MgHgW2O8 [P2, No. 3] was studied in GGA-PBE (remark: doubtful), where its directional harmonic mean hole mass ⟨1/m_h*⟩⁻¹ equals 1.711 m0.

Within DFT-LDA, MgZn3O4 [P3m1, No. 156] (ε_[1-100] = -1.6%, uniaxial) is found to have a directional harmonic mean hole mass ⟨1/m_h*⟩⁻¹ of 0.663 m0, a strain energy per atom of 1.198 meV/atom and a uniaxial tensile stress (negative in compression) of -1.947 GPa.

Within AM05, Ba2LaNbO6 [C2/m, No. 12] ((010) biaxial strain, ε = +0.75%) (remark: doubtful) is found to have a directional harmonic mean hole mass ⟨1/m_h*⟩⁻¹ of 1.761 m0.

NaLiC2 [Imm2, No. 44] ((010)-plane biaxial strain: +3%, cell clamped out of plane) was studied in GGA-PBE (remark: doubtful), where its directional harmonic mean hole mass ⟨1/m_h*⟩⁻¹ equals 2.051 m0.

In2GaAlO6 [P-6m2] (+2% biaxial strain in the (11-20) plane) was studied in DFT-LDA (remark: doubtful), where its directional harmonic mean hole mass ⟨1/m_h*⟩⁻¹ equals 1.876 m0.

In5ScN6 [P31m] was studied in r²SCAN+D3(BJ)-ATM, where its directional harmonic mean hole mass ⟨1/m_h*⟩⁻¹ equals 0.430 m0.

Cs2NaFeF6 [Fm-3m, No. 225] was studied in r²SCAN (remark: doubtful: the cell isn't fully relaxed), where its directional harmonic mean hole mass ⟨1/m_h*⟩⁻¹ equals 7.947 m0 and its maximum spin magnetic moment on a single atom equals 4.249 μB.

Within GGA-PBE, TiSiO4 [F-43m, No. 216] (remark: doubtful) is found to have a directional harmonic mean hole mass ⟨1/m_h*⟩⁻¹ of 1.675 m0.

Within PW91, BaZnOSe [Pm, No. 6] is found to have a directional harmonic mean hole mass ⟨1/m_h*⟩⁻¹ of 0.668 m0.

Within GGA-PBEsol, SiGe [R3m, No. 160] is found to have a directional harmonic mean hole mass ⟨1/m_h*⟩⁻¹ of 0.176 m0.

HfZrO4 [Pc, No. 7] was studied in GGA-PBEsol, where its directional harmonic mean hole mass ⟨1/m_h*⟩⁻¹ equals 1.941 m0.

Within PBE+SOC, GaAlP2 [Pmc21, No. 26] ([010]–[001] shear strain: +2.25%) is found to have a directional harmonic mean hole mass ⟨1/m_h*⟩⁻¹ of 0.365 m0.